First-principles data

| Crystal | Space group | Case | Functional | Remark | Result |
|---|---|---|---|---|---|
| (101̄0)-oriented ThIrAl surface | No. 189 | slab thickness = 18.5 Å | DFT-r2SCAN | - | average nearest-neighbor distance 2.761 Å; z_max − z_min of the slab's atomic positions 17.34 Å; shortest interatomic distance 2.575 Å |
| Sb₂AsS₂ | No. 12 | 2D sheet, 2L | HISS+SOC | doubtful: this k-mesh is coarse for a metal | E_vac − E_VBM 4.90 eV |
| Ba3Hf2MnO9 | P-3m1 | - | rMS-RPBEl | - | magnetic moment 0.20 μ_B/atom |
| L12 MnPd₃ | No. 221 | - | PBEsol+SOC | - | calculated bandgap energy 0.00 eV |
| Ti5Sn3 | P63/mcm | Y substituting for Sn, 1 in 12 | PET-OMat-S (machine-learned potential) | - | substitutional energy 2.81 eV |
| (100)-oriented Ba₃Al₂Ge₂ surface | No. 71 | slab thickness = 4.3 Å | DFT-r2SCAN | - | average nearest-neighbor distance 2.842 Å; z_max − z_min of the slab's atomic positions 3.183 Å; shortest interatomic distance 2.385 Å |
| AcFBrI | No. 160 | 2D sheet, 1 layer thick | r2SCAN+D3(BJ) | doubtful | EA 2.81 eV |
| Pb2Bi2S5 | P-3m1 | - | LAK | - | CBM effective mass 0.30 m_e |
| CsNa₂Bi | No. 59 | - | DFT-HSE06 | - | calculated maximum gap around the Fermi energy 0.448 eV; calculated energy gap between occupied and unoccupied states 0.448 eV |
| Pt₅S₄ | No. 14 | - | PET-MAD-S 1.6 (machine-learned potential) | - | compression modulus 153 GPa |
| CsTl₂NbTe₄ | No. 121 | - | DFT-HSE06 | - | lattice constant a 8.403 Å; c 9.373 Å; density 5.746 g/cm3; average nearest-neighbor distance 2.966 Å; shortest interatomic distance 2.605 Å |
| Cs₅Hg₁₉ | No. 87 | Al_Hg defect (4-fold site), on 1 of 19 sublattice sites | DFT-HSE06 | doubtful: it includes the strain energy of another functional's geometry | substitutional energy 0.97 eV |
| (110)-oriented NbVFe₂ surface | No. 123 | slab thickness = 5.9 Å | DFT-r2SCAN | doubtful: it includes the strain energy of another functional's geometry | surface energy σ 2.35 J/m^2 |
| RhPt₄Al₅ | No. 83 | Nᵢ⁰ defect, vs. pure elements, 30 atoms/cell | PET-OMAD-S (machine-learned potential) | doubtful: it relaxed to a cell whose proportions differ from the given one's by over 8% | formation energy E_f 0.86 eV |
| (101)-oriented Th₂Ge surface | No. 140 | slab thickness = 11.6 Å | SevenNet-0 (machine-learned potential) | - | surface energy σ 0.96 J/m^2 |
| Sc₂Zn₂Sn | - | (100) slab, ~10 Å thick, indexed on the ordered crystal's axes, outermost Sc replaced by Y | DFT-HSE06 | - | calculated bandgap energy 0.00 eV |
| FeAl | No. 74 | Va_Al⁰ defect, cell size N_atoms = 36 | PBEsol+DMFT | - | largest long-lived d-shell local moment in the paramagnetic state 1.502 μ_B; max. instantaneous d moment 2.165 μ_B |
| (110)-oriented ordered Hg₀.₅Zn₀.₅Te surface | No. 122 | slab thickness = 11.1 Å | DFT-PBEsol | - | surface energy σ 0.26 J/m^2 |
| K₂PbCr₂O₈ | No. 166 | Va_Cr⁰ defect, cell size N_atoms = 26 | DFT-r2SCAN | - | mean radial displacement of the defect's first coordination shell (positive outward) -0.557 Å; largest displacement of a host atom 1.459 Å |
| BeGePAs | No. 24 | Be_As⁰ defect, cell size N_atoms = 64 | r2SCAN+D3(BJ)-ATM | - | M_tot per cell 1 μ_B; max. atomic spin moment ms 0.180 μ_B |
| Mn₆Ge₂P | No. 189 | - | DFT-PBEsol | - | lattice constant a 6.319 Å; c 3.097 Å |
| HfNbCN | P3m1 | (11-20) surface, 4.7 Å film | DFT-PBEsol | - | E_vac − EF 3.92 eV |
| KCNSe | P21/c | (010) surface, 11.2 Å film | HSE12 | - | calculated minimum direct band gap 4.919 eV |
| B₄Si₄Ge₄AsP₃ | No. 81 | - | PET-OMat-S (machine-learned potential) | - | formation energy per atom -0.05 eV per atom |